Simulation summary

## Fe$_3$Al$_2$Ge (P6$_3$/mmc), ruthenium-for-iron substitution, 1 of 18 replaced
r²SCAN+rVV10 results
remark: doubtful: it includes the strain energy of another functional's geometry
substitution energy E$_{sub}$: -0.3 eV